Computed values

Formula & Symmetry & Theory & Formation energy per atom [eV/atom] & observed \\
\hline
monoclinic ScTaO$_{3}$S & C2/m & r2SCAN+rVV10 & -2.95 & - \\
BaCoPd4 & P-6m2 & DFT-PBEsol & -0.16 & - \\
tetragonal Ca$_{2}$PbTe$_{3}$ & I4/mmm & r2SCAN+rVV10 & -1.44 & - \\
La3Rh2Pt & P6322 & DFT (r2SCAN) & -0.96 & - \\
layered hexagonal MgMoN$_{2}$ & - & DFT (r2SCAN) & -1.07 & - \\
monoclinic Ca$_{2}$TaTe$_{4}$ & Cm & DFT (r2SCAN) & -1.22 & - \\
CoPt3 & Pm-3m & DFT (r2SCAN) & -0.13 & - \\
orthorhombic RuWO$_{4}$ & Cmm2 & r2SCAN+rVV10 & -1.81 & - \\
wurtzite InN & P63mc & DFT (r2SCAN) & -0.10 & formation enthalpy = -4.8 kcal/mol (298 K) \\
tetragonal Pd$_{2}$PtHg$_{5}$Te & P$\bar{4}$m2 & r2SCAN+rVV10 & -0.16 & - \\
tetragonal Nb$_{4}$BeSi & P4/mcc & DFT (r2SCAN) & -0.41 & - \\
orthorhombic Zr$_{4}$PtSi$_{4}$ & Amm2 & DFT (r2SCAN) & -1.06 & - \\
orthorhombic Ho$_{2}$(SO$_{4}$)$_{3}$ & Pbcn & DFT (r2SCAN) & -2.34 & - \\
monoclinic Al$_{2}$SnO$_{5}$ & C2/c & r2SCAN+rVV10 & -2.79 & - \\
trigonal Zn$_{3}$Sc$_{2}$N$_{4}$ & P3m1 & DFT (r2SCAN) & -0.98 & - \\
monoclinic MnCuZnP$_{2}$ & Cm & r2SCAN+rVV10 & -0.27 & - \\
hexagonal InMo$_{3}$N$_{5}$ & P6$_{3}$/mmc & DFT (r2SCAN) & -0.41 & - \\
HfWO5 & P-1 & r2SCAN+rVV10 & -2.95 & - \\
ErFe₄Si₂ & Pnnm & DFT (r2SCAN) & -0.41 & - \\
triclinic NaLiHgGe & P$\bar{1}$ & r2SCAN+rVV10 & -0.19 & - \\
triclinic Cu$_{5}$InTe$_{4}$ & P1 & r2SCAN+rVV10 & -0.14 & - \\
SmBe2ScS5 & Amm2 & r2SCAN+rVV10 & -1.77 & - \\
triclinic K$_{4}$Cu$_{2}$(O$_{2}$)(OH)$_{6}$·10H$_{2}$O & P$\bar{1}$ & r2SCAN+rVV10 & -1.11 & - \\
rhombohedral NiCoO$_{3}$ & R3c & r2SCAN+U+rVV10 & -1.05 & - \\
Sc2Zr4O8Se2S & P-3m1 & r2SCAN+rVV10 & -3.24 & - \\
orthorhombic Cs$_{2}$InBi & Ibca & DFT (r2SCAN) & -0.42 & - \\
orthorhombic RbTiCdAs$_{2}$ & Pbcm & DFT (r2SCAN) & -0.54 & - \\
Ni3TiTe5 & P-1 & r2SCAN+rVV10 & -0.41 & - \\
monoclinic AgGaTeS & Cc & r2SCAN+rVV10 & -0.43 & - \\
triclinic InTaF$_{3}$ & P$\bar{1}$ & DFT (r2SCAN) & -2.44 & - \\
tetragonal CuW$_{2}$O$_{6}$ & P4mm & DFT (r2SCAN) & -2.00 & - \\
rhombohedral La$_{3}$B$_{2}$ & R$\bar{3}$ & DFT (r2SCAN) & -0.14 & - \\